Simulation summary

1. Na5P3O10·6H2O (space group P-1): DFT-r2SCAN enthalpy of formation -1.73 eV per atom; vs experimental value: formation enthalpy = -6194.8 kJ/mol for Na5P3O10(H2O)6 (298.15 K)
2. Hf2InC MAX phase: r²SCAN+rVV10 shear modulus 105 GPa, Young's modulus (Y) 252 GPa
3. AlTaO4 (space group P2/c), (001) surface: r²SCAN+rVV10 semi-local DFT ionization potential (IP) 7.73 eV, EA (semi-local DFT) 3.50 eV
4. ordered TiGe0.25Si0.75 (space group P2_1/m), single antimony impurity atom: DFT-PBEsol E_sol(Sb_Si) 1.21 eV, ΔH_sol(Sb on Si site) at saturation 1.34 eV, volume change per Sb atom substituting for Si 10.2 Å^3
5. (210)-oriented CaPdSn surface (space group Pnma): DFT-r2SCAN E_vac − E_F 3.52 eV
6. TiPd7Pb2 (space group I4/mmm): DFT-r2SCAN magnetic moment per atom 0.00 μ_B/atom
7. ZrCuGe2 (space group P4/nmm), (001) surface: DFT-r2SCAN surface energy σ 1.48 J/m^2
8. AcNbO4 (space group I41/a): DFT-HSE06 calculated minimum direct energy gap 6.08 eV, calculated band gap including spin-orbit coupling 5.99 eV